| compound | space group | observed | theory | calculated band gap [eV] |
|---|---|---|---|---|
| As2O3 | C2 | As2O3 (monoclinic, P21/c): band gap 4.0 eV | r2SCAN+D4 | 3.43 |
| Sr4Sn3VO12 | P21 | - | r2SCANh | 2.28 |